Simulation summary

| Compound | Symmetry | Case | Functional | Remark | Surface energy [J/m²] |
|---|---|---|---|---|---|
| MnFe₂IrB₂ | #109 | (114) surface plane | DFT-r2SCAN | - | 2.36 |
| α-LiAlH₄ | #14 | (100) surface plane | DFT-r2SCAN | - | 0.22 |
| Y₃Rh₂Sb₃ | #166 | (011̄5) surface plane | DFT-r2SCAN | - | 1.06 |
| NaHgBi | #62 | (012) surface plane | r²SCAN+rVV10 | perhaps lowered by a distortion | 0.39 |
| LuInF₆ | #225 | (100) surface plane | DFT-r2SCAN | - | 0.74 |
| CdTe | #62 | (031) surface plane | r²SCAN+rVV10 | - | 0.32 |
| ThFe2Ge2 | I4/mmm | (105) surface | DFT-r2SCAN | - | 1.38 |
| AuInSe2 | P42/m | (111) surface | DFT-r2SCAN | - | 0.29 |
| Cu₂GeSb₂S₆ | #112 | (101) surface plane | r²SCAN+rVV10 | - | 0.41 |
| Fe₂CoPd | #225 | (111) surface plane | DFT-r2SCAN | - | 2.05 |
| phenacite-type Ge₃N₄ | - | (112̄0) surface plane | DFT-r2SCAN | - | 1.62 |
| Ni₅Zn | #59 | (301) surface plane | DFT-r2SCAN | - | 2.01 |
| NiTi₆N₇ | #148 | (32̄1̄2) surface plane | DFT-r2SCAN | - | 1.94 |
| VSn₂ | #70 | (111) surface plane | DFT-PBEsol | - | 1.21 |
| Fe₇Co₃Al₁₀ | #123 | (001) surface plane | DFT-r2SCAN | - | 2.65 |
| Ba₆Bi₂O₁₁ | #1 | (001) surface plane | DFT-r2SCAN | - | 0.78 |
| Ca₁₀Cr₆BO₂₆ | #2 | (011̄) surface plane | DFT-r2SCAN | perhaps lowered by a distortion | 0.59 |
| GaBS₃ | #167 | (101̄4) surface plane | DFT-r2SCAN | - | 0.11 |
| MgBe₄CN₂ | #166 | (0001) surface plane | DFT-r2SCAN | - | 1.49 |
| HgCoF₆ | #225 | (210) surface plane | DFT-r2SCAN | - | 0.33 |
| Sr₂FeRuO₆ | #1 | (021̄) surface plane | DFT-r2SCAN | - | 1.30 |
| Cr2GeN | Cmcm | (112) surface | DFT-r2SCAN | - | 1.22 |
| MoRe4C3 | P-6m2 | (10-10) surface | DFT-r2SCAN | - | 3.69 |
| Be₁₉N₁₂S | #194 | (101̄0) surface plane | DFT-r2SCAN | - | 1.80 |
| Mn₄Rh₂AlGe | #107 | (112) surface plane | DFT-r2SCAN | - | 1.71 |
| Nb₄WMo₂Bi | #47 | (010) surface plane | DFT-r2SCAN | - | 1.90 |
| NaCrP₂S₆ | #14 | (101) surface plane | DFT-r2SCAN | perhaps lowered by a distortion | 0.15 |
| Fe5Co4Sn | R-3m | (11-20) surface | DFT-r2SCAN | - | 2.24 |
| NaPd₂Pb | #225 | (111) surface plane | r²SCAN+rVV10 | - | 0.84 |
| NaAlTe₂ | #12 | (201) surface plane | DFT-r2SCAN | perhaps lowered by a distortion | 0.12 |
| Y₆ZnGe₂S₁₄ | #143 | (011̄1) surface plane | DFT-r2SCAN | - | 0.69 |
| AgMn₂AlTe₄ | #121 | (102) surface plane | r²SCAN+rVV10 | - | 0.49 |